Simulation summary

## Cd2SiO4 (space group I-42d)
DFT (PBEsol) results
calculated smallest direct gap: 1.610 eV